Simulation summary

Calculations on SiO_ads → O_ads + Si_ads on the (211) surface of rhodium with rev-vdW-DF2 yield a stretched O-Si bond length in the TS geometry (bond breaking) of 2.46 Å, an imaginary frequency of the transition state (magnitude, rigid slab) of 185 1/cm, a Bader charge on the adsorbate in the transition state (net) of 0.05 e and a ΔZPE‡ (forward) of -0.03 eV. Calculations on SiH3OC(CH3)(CHC(CH3)(O))* → acac* + SiH3* on Cu(111) (acac: acetylacetonate) with rev-vdW-DF2 (remark: it probably has a faster way to split) yield a stretched O-Si bond length in the TS geometry (bond breaking) of 2.44 Å, an imaginary frequency of the transition state (magnitude, rigid slab) of 142 1/cm, a Bader charge on the adsorbate in the transition state (net) of -0.40 e and a ΔZPE‡ (forward) of -0.02 eV. With rev-vdW-DF2, we obtain for the reaction SiHOC(CH3)(CHC(CH3)(O))* → acac* + SiH* on Ru(10-15) (acac: acetylacetonate) (remark: the saddle has no imaginary mode on a rigid slab; a lower path, on which other bonds change too, may exist; the barrier may be far too high, as the path may not begin at the reactant's lowest pose; the saddle is mainly another motion than the bond's breaking) a stretched O-Si bond length in the TS geometry (bond breaking) of 1.96 Å, a Bader charge on the adsorbate in the transition state (net) of -0.35 e and a ΔZPE‡ (forward) of 0.04 eV. Calculations on the reaction SiOC(CH3)(CHC(CH3)(O))* → acac* + Si* on Ni/Si-terminated NiSi(111) (acac: acetylacetonate) with rev-vdW-DF2 (remark: the surface itself rearranges; the barrier may be too low, as DFT didn't follow the whole path) yield a stretched O-Si bond length in the TS geometry (bond breaking) of 2.25 Å, an imaginary frequency of the transition state (magnitude, rigid slab) of 63 1/cm, a Bader charge on the adsorbate in the transition state (net) of -1.74 e and a ΔZPE‡ (forward) of -0.04 eV. Calculations on the reaction SiOH* → OH* + Si* on Mo/Si-terminated tetragonal MoSi2(110) with rev-vdW-DF2 (remark: the barrier may be too low, as DFT didn't follow the whole path) yield a stretched O-Si bond length in the TS geometry (bond breaking) of 2.48 Å, an imaginary frequency of the transition state (magnitude, rigid slab) of 214 1/cm, a Bader charge on the adsorbate in the transition state (net) of -0.27 e and a ΔZPE‡ (forward) of -0.04 eV. Calculations on the reaction SiClOH* → OH* + SiCl* on Ru/Si-terminated CsCl-type RuSi(110) with rev-vdW-DF2 yield a stretched O-Si bond length in the TS geometry (bond breaking) of 2.25 Å, an imaginary frequency of the transition state (magnitude, rigid slab) of 196 1/cm, a Bader charge on the adsorbate in the transition state (net) of -0.21 e and a ΔZPE‡ (forward) of -0.02 eV. Calculations on SiI2OCH(CH3)2* → CH3CH(CH3)O* + SiI2* on Si-terminated C54-TiSi2(111) with rev-vdW-DF2 yield a stretched O-Si bond length in the TS geometry (bond breaking) of 3.35 Å, an imaginary frequency of the transition state (magnitude, rigid slab) of 75 1/cm, a Bader charge on the adsorbate in the transition state (net) of -1.07 e and a ΔZPE‡ (forward) of -0.02 eV. Calculations on the decomposition of adsorbed SiHOCH(CH2N(CH3)2)(CH3) to adsorbed dmap and SiH on Ni-terminated δ-phase Ni2Si(100) (lattice parameters b < a < c) (dmap: 1-dimethylamino-2-propoxide) with rev-vdW-DF2 yield a stretched O-Si bond length in the TS geometry (bond breaking) of 2.46 Å, an imaginary frequency of the transition state (magnitude, rigid slab) of 60 1/cm, a Bader charge on the adsorbate in the transition state (net) of -0.27 e and a ΔZPE‡ (forward) of -0.02 eV. Calculations on the reaction SiOC(CH3)(CHC(CH3)(O))* → acac* + Si* on Si-terminated MnP-type RhSi(011) (axes b < a < c) (acac: acetylacetonate) with rev-vdW-DF2 yield a stretched O-Si bond length in the TS geometry (bond breaking) of 2.29 Å, an imaginary frequency of the transition state (magnitude, rigid slab) of 69 1/cm, a Bader charge on the adsorbate in the transition state (net) of -0.34 e and a ΔZPE‡ (forward) of -0.02 eV. Calculations on Co/Si-terminated CoSi(100): SiI2OC(CH3)(CHC(CH3)(O))* -> acac* + SiI2* (acac: acetylacetonate) with rev-vdW-DF2 (remark: the barrier may be too low, as DFT didn't follow the whole path) yield a stretched O-Si bond length in the TS geometry (bond breaking) of 2.68 Å, an imaginary frequency of the transition state (magnitude, rigid slab) of 7 1/cm, a Bader charge on the adsorbate in the transition state (net) of -1.22 e and a ΔZPE‡ (forward) of -0.02 eV. With rev-vdW-DF2, we obtain for *SiClOH → *OH + *SiCl on the Si-terminated (112) facet of tetragonal-phase WSi2 a stretched O-Si bond length in the TS geometry (bond breaking) of 1.77 Å, an imaginary frequency of the transition state (magnitude, rigid slab) of 116 1/cm, a Bader charge on the adsorbate in the transition state (net) of -0.29 e and a ΔZPE‡ (forward) of -0.02 eV.